Si, Sc interstitial defect, total magnetic moment 0 μB for q = +3 and 1 μB for q = +2 by DD-r2SCAN => mass-weighted displacement ΔQ between the charge states (+3/+2) 0.73 amu^½ Å, largest displacement of an atom between the charge states (+3/+2) 0.04 Å
4H-SiC, substitutional Ag impurity at the Si site, at the h site of Si, total magnetic moment 3 μ_B for q = 0 and 2 μ_B for q = -1 by DD-r2SCAN (remark: the spin is unsure) => mass-weighted displacement ΔQ between the charge states (0/-1) 0.76 amu^½ Å, largest displacement of an atom between the charge states (0/-1) 0.04 Å
baddeleyite-type HfO₂, substitutional Te impurity at the O site, 3-fold Hf-coordinated O site, mean distance 2.08 Å, total magnetic moment 0 μB for q = 0 and 1 μB for q = -1 by HISS => mass-weighted displacement ΔQ between the charge states (0/-1) 2.69 amu^½ Å, largest displacement of an atom between the charge states (0/-1) 0.19 Å
alpha-quartz SiO₂ in P3₂21, no. 154, substitutional Ge impurity at the Si site, total magnetic moment 0 μB for q = 0 and 1 μB for q = -1 by HISS (remark: the same atoms are lower as another defect) => mass-weighted displacement ΔQ between the charge states (0/-1) 5.70 amu^½ Å, largest displacement of an atom between the charge states (0/-1) 0.76 Å
GaN, substitutional Ca impurity at the Ga site, total magnetic moment 1 μB for q = 0 and 0 μB for q = -1 by HSE06 => mass-weighted displacement ΔQ between the charge states (0/-1) 1.91 amu^½ Å, largest displacement of an atom between the charge states (0/-1) 0.14 Å
beta-Ga₂O₃, substitutional Ag impurity at the Ga site, 6-fold O-coordinated Ga site, mean distance 2.00 Å, total magnetic moment 0 μB for q = +2 and 1 μB for q = +1 by r2SCAN (remark: one charge would lose its carrier to a band) => mass-weighted displacement ΔQ between the charge states (+2/+1) 1.62 amu^½ Å, largest displacement of an atom between the charge states (+2/+1) 0.17 Å
beta-Si₃N₄, substitutional Mg impurity at the Si site adjacent to a N vacancy defect, 3-fold Si-coordinated N site, mean distance 1.73 Å, total magnetic moment 1 μB for q = 0 and 0 μB for q = -1 by HSE06 (remark: one charge is never the lowest (negative U)) => mass-weighted displacement ΔQ between the charge states (0/-1) 2.84 amu^½ Å, largest displacement of an atom between the charge states (0/-1) 0.35 Å
ordered Hf₀.₅Zr₀.₅O₂ in Pc, no. 7, substitutional Mg impurity at the Hf site, total magnetic moment 0 μB for q = 0 and 1 μB for q = -1 by r2SCAN (remark: the same atoms are lower as another defect; one charge is never the lowest (negative U)) => mass-weighted displacement ΔQ between the charge states (0/-1) 5.50 amu^½ Å, largest displacement of an atom between the charge states (0/-1) 0.93 Å
sinoite (Si₂N₂O), Si vacancy defect, total magnetic moment 1 μB for q = +1 and 0 μB for q = 0 by HISS => mass-weighted displacement ΔQ between the charge states (+1/0) 1.76 amu^½ Å, largest displacement of an atom between the charge states (+1/0) 0.23 Å
monoclinic ZrO₂, substitutional Re impurity at the Zr site, total magnetic moment 0 μB for q = +3 and 1 μB for q = +2 by HISS => mass-weighted displacement ΔQ between the charge states (+3/+2) 1.75 amu^½ Å, largest displacement of an atom between the charge states (+3/+2) 0.15 Å
alpha-Al₂O₃ in R3̄c, no. 167, C interstitial defect, spin magnetic moments of 1 and 0 μB in charge states +1 and 0, respectively, metastable in charge state 0 by HSE06 (remark: one charge is never the lowest (negative U)) => mass-weighted displacement ΔQ between the charge states (+1/0) 5.11 amu^½ Å, largest displacement of an atom between the charge states (+1/0) 0.99 Å
wurtzite AlN in P63mc, Ge on N's site, net spin 1 μB at charge 0 and 0 μB at charge -1 by HSE06 => mass-weighted displacement ΔQ between the charge states (0/-1) 1.57 amu^½ Å, largest displacement of an atom between the charge states (0/-1) 0.13 Å
InGaZnO₄ in P2/m, no. 10, substitutional Sn impurity at the Ga site adjacent to a H interstitial defect, cation-ordered structure, total magnetic moment 1 μB for q = +1 and 0 μB for q = 0, metastable configuration at q = 0 by DD-r2SCAN (remark: one charge is never the lowest (negative U); the pair isn't bound at some charges) => mass-weighted displacement ΔQ between the charge states (+1/0) 5.65 amu^½ Å, largest displacement of an atom between the charge states (+1/0) 0.97 Å